First-principles data

NbGeO4 (space group Cmmm) | DFT-r2SCAN | ΔH_f -2.29 eV/atom
trigonal CSi3 (space group P3m1, trigonal), +0.5% [0001] uniaxial strain | DFT-PBEsol | cell volume per atom 14.4 Å³ per atom
cubic Hg4SeTe3 (space group P-43m, cubic), -1.2% [111] uniaxial strain | DFT-PBE | unit cell dimension a 6.552 Å | ρ 7.465 g cm⁻³ | average nearest-neighbor distance 2.792 Å | shortest Se–neighbor distance in the first coordination shell 2.750 Å | longest Se bond length in the first coordination shell 2.765 Å | strain averaged over the two transverse directions 0.363 %
orthorhombic InGa6Sb7 (space group Imm2, orthorhombic), -0.75% [010] uniaxial strain | DFT-PBEsol | longest Sb bond length in the first coordination shell 2.799 Å | strain averaged over the two transverse directions 0.190 %
monoclinic Pt3NiSi4 (space group Pm, monoclinic), +2% (001) biaxial strain | PET-OMat-S (machine-learned potential) | E_strain 8.845 meV/atom | mean in-plane normal stress in the tension-positive convention 4.671 GPa
monoclinic BaPbN2C2S2Cl2 (space group Pm, monoclinic), -2.4% [010] uniaxial strain | DFT-PBEsol | electron effective mass 0.84 m₀
orthorhombic Pb2BiNbO6 (space group Pmm2, orthorhombic) | vdW-DF-cx (remark: doubtful) | harmonic mean of the directional hole effective masses 1.325 m₀
NiPS3 (space group C2/m), +0.5% biaxial strain in the (001) plane | DFT-r2SCAN (remark: doubtful) | electron effective mass 1.79 m₀
BaPbTi2O6 (space group P4/mmm) | WC (remark: doubtful) | electron effective mass 0.61 m₀
antiperovskite Sc3InN (space group Pm-3m, cubic), -1.5% (001) biaxial strain | DFT-PBEsol | lowest zone-center optical phonon frequency (negative if imaginary) 156.3 cm^-1
monoclinic RuFe6 (space group C2/m, monoclinic), +1.5% [010] uniaxial strain | PET-OMat-S (machine-learned potential) | cell volume per atom 12.1 Å³ per atom
orthorhombic MoCrO6 (space group Amm2, orthorhombic), +1.5% (001) biaxial strain | DFT-HSE06 | calculated direct gap E_g,dir 3.348 eV
trigonal MgZnO2 (space group P3m1, trigonal), +0.8% (0001) biaxial strain | PET-OMat-S+D3(BJ) (machine-learned potential) | cell volume per atom 12.1 Å³ per atom
tetragonal HfSi5N8 (space group I-4, tetragonal) | DFT-PBE | ΔH_f -0.97 eV/atom
MgZnAsCl, sheet, -0.5% biaxial strain in its plane | DFT-PBE | average nearest-neighbor distance 2.499 Å | thickness t measured between outermost atomic centres 3.619 Å | shortest Mg–neighbor distance in the first coordination shell 2.626 Å | longest Mg bond length in the first coordination shell 3.292 Å
monoclinic Cd2VAsO7 (space group C2/m, monoclinic), C2/m site ordering, fraction of unlike pairs = 0% | PBEsol+U (remark: doubtful: it includes the strain energy of another functional's geometry) | energy difference ΔE with respect to the Cm ordered configuration 11.11 meV/atom